First-principles data

When Cd(OH)Cl (space group R3m) is calculated with r2SCAN+rVV10, the bulk modulus is 50 GPa.
We ran r²SCAN on orthorhombic Ba6Cu4Sc3InO10Se4 (space group #38) and found that its formation energy is -2.45 eV per atom.
When rhombohedral Sr2Ni9B6 (space group #167) is calculated with r²SCAN, the density is 6.42 g/cm³, the energy above competing phases is 15 meV/atom, the cohesive energy is 5.21 eV/atom and the states at Fermi level is 0.29 per eV per atom.
We ran r²SCAN on monoclinic Ir2PbSn3Ge2 (space group #14) and found that its density is 10.48 g/cm³, its energy above competing phases is 105 meV/atom, its cohesive energy is 4.44 eV/atom and its states at Fermi level is 0.35 per eV per atom.
When orthorhombic Ba2RuO3 (space group #71) is calculated with r²SCAN, the density is 6.68 g/cm³, the energy above competing phases is 87 meV/atom and the cohesive energy is 5.32 eV/atom.
When tetragonal BiHgO2I (space group #99) is calculated with r2SCAN+D4, the net magnetic moment is 0.00 μB per atom.
We ran r²SCAN on orthorhombic Li7BiSe2 (space group #72) and found that its net magnetic moment is 0.00 μB per atom.
We ran HSE on monoclinic LaAc4Mg2AlSi2N10 (space group #11) and found that its calculated least direct gap is 2.12 eV and its calculated band gap with spin-orbit coupling is 1.82 eV.
We ran r2SCAN+rVV10 on rhombohedral Ru2PoTe3 (space group #148) and found that its density is 9.70 g/cm³, its energy above competing phases is 16 meV/atom and its cohesive energy is 4.20 eV/atom.
We ran r2SCAN+rVV10 on rhombohedral RbTi10O3N8 (space group #166) and found that its formation energy is -2.18 eV per atom.
When Ti2TaP6TeO24 (space group R3) is calculated with r2SCANh, the net magnetic moment is 0.00 μB per atom.
When the (110) cubic BaCuGa surface (space group #198) is calculated with RPBE, the adsorption energy of N by RPBE is -0.06 eV, the adsorption energy of N2 by RPBE is -0.09 eV and the adsorption energy of N less that of N2 by RPBE is 0.03 eV.
When orthorhombic calcium titanium trioxide (space group #62) is calculated with GGA-PBEsol, the net magnetic moment is 0.00 μB per atom.
When hexagonal gadolinium sesquioxide is calculated with r2SCAN+rVV10, the formation energy is -3.77 eV per atom. As measured, Gd2O3 (phase not stated) has a formation enthalpy of -1816 kJ/mol (from heat of combustion of Gd metal, per Gd atom).
We ran r2SCAN+rVV10 on monoclinic InSb3Se6 (space group #11) and found that its net magnetic moment is 0.00 μB per atom.
When the (115) tetragonal Na3Pd13Si2 surface (space group #123) is calculated with r²SCAN, the work function is 4.20 eV.